## C16H4F6P2Te2 [#2]
r2SCAN+D3(BJ) results
volume: 13.4 Å³ per atom

## Br2GeLa2 [#164]
HSE12s results
calculated band gap: 0.56 eV

## Fe3Ni5 [Cmmm]
SevenNet-l3i5 (machine-learned potential) results
volume: 11.1 Å³ per atom

## As4HfPt4Zr2 [#121]
r2SCAN results
calculated smallest direct gap: 0.452 eV